DFT results

crystal; symmetry; system; method; result
K3TbF6; P21/c; (111) surface; r²SCAN; γ_surf 0.37 J/m2
CaPbO3; Pnma; -; QSGW; calculated electronic band gap 2.74 eV
BaCuCl₃; P2₁/c; -; r²SCAN's bands fitted to HSE06's (with spin-orbit coupling); band gap used in the calculation (HSE06 with spin-orbit coupling) 4.46 eV
Y₃NiGa₁₀(102) surface; Pmmm; NSP calculation; r²SCAN; work function Φ 3.83 eV